Computed values

LaAlO3 [Cmcm], V_Al defect, 4c (0, 0.41, 0.25)
functional: r²SCAN with HSE06 band edges
emission FWHM at 300 K for electron capture in charge state -2: 0.71 eV

LiScO2 [I41/amd], Mg_Li defect
functional: r²SCAN with HSE06 band edges
remark: further charges may be stable
spectral width of the emission at T = 300 K (h⁺ capture, initial q = 0): 0.63 eV